| Crystal | Space group | System | Method | Remark | Result |
|---|---|---|---|---|---|
| rhombohedral Y3ScO6 | R-3, rhombohedral | hydrogen interstitial, optimal growth conditions for forming the defect | r²SCAN with HSE06 band edges | further charges may be stable | ΔEf(q = +1) with the Fermi energy at the VBM -1.87 eV; ΔEf(q = -1) with the Fermi energy at the VBM 5.51 eV |
| NaCl (common salt) | - | Schottky defect, rock-salt | RPA+ on HSE06's orbitals | - | E_f (infinitely separated, fully charged defects) 2.31 eV |
| tetragonal NiCu2Zn | P4/mmm, tetragonal | (001) surface, terminated by NiZn over 2 Cu | DFT-r2SCAN | - | work function 4.54 eV |
| cubic YAlF6 | Fm-3m, cubic | oxygen atom occupying a fluorine lattice site | DFT-HSE06 | - | ε(+/0) − Ev 1.80 eV; Ec − ε(+/0) 7.76 eV; ε(0/-) − Ev 4.80 eV; Ec − ε(0/-) 4.76 eV |
| tetragonal Mg2HgZnSe4 | I-42m, tetragonal | iron atom occupying a magnesium lattice site | DFT-HSE06 | - | ε(+/0) − Ev 0.62 eV; Ec − ε(+/0) 1.52 eV |
| Hg2ZnTe3 | Cc | Fe on Zn's site | r²SCAN+rVV10 with HSE06 band edges | - | no. of unpaired e⁻ (charge +1) 5; no. of unpaired e⁻ (charge 0) 4 |
| α-strontium | - | (100) surface, terminated by Sr over Sr | DFT-r2SCAN | - | vertical relaxation of surface strontium (negative towards the centre of the slab) -0.10 angstrom |
| cubic ZnSc2S4 | Fd-3m, cubic | sulfur self-interstitial | r²SCAN with HSE06 band edges | - | no. of unpaired e⁻ (charge +2) 0.00; no. of unpaired e⁻ (charge +1) 1; no. of unpaired e⁻ (charge 0) 0.00 |
| tetragonal AgIn3P2Se2 | P-4m2, tetragonal | carbon atom occupying a phosphorus lattice site | r²SCAN+rVV10 with HSE06 band edges | - | ε(0/-) − Ev 0.07 eV; Ec − ε(0/-) 0.88 eV |
| monoclinic NbS3 (niobium trisulphide) | P21/c, monoclinic | phosphorus atom occupying a sulfur lattice site, Wyck. 4e, frac. coords 0.13 0.07 0.92, defect's lowest-energy growth limit | r²SCAN+rVV10 with HSE06 band edges | - | ΔEf(q = +1) with the Fermi energy at the VBM 0.67 eV; ΔEf(q = 0) with the Fermi energy at the VBM 1.18 eV; ΔEf(q = -1) with the Fermi energy at the VBM 2.11 eV |
| tetragonal MgZnSn2As4 | I-4, tetragonal | iron atom occupying a tin lattice site, 2b site (0, 0, 0.5) | r²SCAN+rVV10 with HSE06 band edges | - | ε(0/-) − Ev 0.24 eV; Ec − ε(0/-) 0.73 eV |
| rhombohedral CdIn4P4Se | R3m, rhombohedral | carbon atom occupying a phosphorus lattice site, 3a site at x = 0, y = 0, z = 0.25, growth conditions giving the lowest defect formation energy | r²SCAN+rVV10 with HSE06 band edges | - | ΔEf(q = 0) with the Fermi energy at the VBM 2.75 eV; ΔEf(q = -1) with the Fermi energy at the VBM 2.80 eV |